evGW@r²SCAN predicts that NaAgCdGeSe₄ (space group I-4, no. 82) has a calculated band gap of 2.21 eV. r2SCAN meta-GGA gives Mg₃Mn₂HgS₆ (space group P3m1, no. 156) (remark: not the ground state; without LO-TO splitting) a highest Γ-point phonon frequency of 398 cm-1. BLYP predicts that Li₂ZnGeTe₄ (space group I-4, no. 82) has an average volume per atom of 32.7 A^3/atom. MACE-MPA-0 (machine-learned potential) predicts that ScHfRuCo (space group F-43m, no. 216) has a Hill-averaged shear modulus GH of 76.07 GPa, an E_VRH of 196.1 GPa, an elastic modulus C11 of 276.7 GPa, an elastic modulus C12 of 94.29 GPa, an elastic modulus C44 of 67.37 GPa and a Poisson's ratio from the Hill-averaged bulk and shear moduli of 0.289.